{"formula": "Rb2NaCu2Br6 (rubidium sodium copper bromide)", "sg": "C2/m", "xc": "r2SCAN+U+rVV10", "V/N [Å^3/atom]": 31}